Simulation summary

At the transition-state theory on r2SCAN+rVV10 (no better than guessing on published processes) level, the initial uptake of MoCl5 after the inhibitor 3-hexyne (100 Pa; a full layer wherever it stays) on clean Mo(110) versus hydroxylated monoclinic ZrO$_2$(-111) with bridging OH at 4.5 per nm² (precursor partial pressure 10 Pa) (remark: this method missed its lab check on sticking probabilities; first steps on ideal surfaces, not a film's selectivity; this approach missed its lab check on selectivity; uptake on Mo(110) is rough; uptake on ZrO2 is rough) shows a log10 of the Mo(110)/ZrO$_2$ uptake rate ratio at 250 °C of 0.0.